DFT results

Crystal, System, Functional, Remark, Transition level above valence band of Si0.75Ge0.25 (+1/0) [eV]
S on Si's site with added H near the interface of pseudomorphic Si0.75Ge0.25 on Si(001), "z = 3.3 Å into Si0.75Ge0.25, with z = 0 at interface 1", TASK, one site in one model; the same calculation in HSE06 missed its lab check, 0.75